formula	symmetry	functional	electronic density of states at the Fermi level N(EF) [per eV per atom]
ordered CrMnFeGe0.5Si0.5	P-4m2	r²SCAN	0.68
ZrPt2Ag	P4/mmm	r²SCAN	0.27
MgRhGa	I4mm	r²SCAN	0.41
Sc2Cu2Si3	Cmcm	r²SCAN	0.26
La2Ni3RuGa4	P-4m2	r²SCAN	0.54
ZrTaSb	I4/mmm	r²SCAN	0.45
Nd3B2N4	Immm	r²SCAN	0.11
Y2Ir4ZnSn3	P-4m2	r²SCAN	0.54
Y6P5Te	C2/m	r²SCAN	0.17
BiPaV2O8	I-4m2	r²SCAN	0.12
CrAu12Zn3	P4/mmm	r²SCAN	0.32
ScTiP	Pnma	r²SCAN	0.46
Mg5Au4Ge	P4/mmm	r²SCAN	0.26
CaCuP	P-6m2	r²SCAN	0.28
Fe3Rh2Ir3	Pmmm	r²SCAN	0.90
CrNiP	P-62m	r²SCAN	0.24